When an O atom (bonded to 1 In, 1 Ga and 2 Zn; 3.05 Å from the defect) at interstitial H (charge +1; as a hydroxyl; nearest metals Ga at 2.5 Å, In at 2.7 Å, In at 2.7 Å, In at 2.8 Å and Zn at 3.1 Å) in low-density non-crystalline InGaZnO<sub>4</sub> (mass density 5.53 g/cm³) is calculated with r²SCAN (remark: such values missed their lab check; a learned potential made the glass), the nuclear quadrupole coupling constant C_Q of ¹⁷O is -2.68 MHz and the quadrupolar asymmetry is 0.66.